Calculated properties

monoclinic Ga2O3, Re-on-Ga substitution, charge +2, spin 1, on the Ga site with 6 O at a mean 2.00 Å, about C1 symmetry, nucleus: Re with 6 O at 1.88 to 2.05 Å, part of the defect and with the most spin
functional: HSE
remark: transition-metal guests' couplings missed their lab check; the orbital term is left out, and may be large
anisotropic ¹⁸⁷Re hyperfine constant b (A∥ = a + 2b): 120 MHz

diamond (C), Re on a lattice site, charge +1, spin 1, about Td symmetry, nucleus: Re with 12 C at 1.85 to 2.59 Å, part of the defect and with the most spin
functional: r²SCAN on HSE06 geometries
remark: transition-metal guests' couplings missed their lab check; the orbital term is left out, and may be large
anisotropic ¹⁸⁷Re hyperfine constant b (A∥ = a + 2b): 0.00 MHz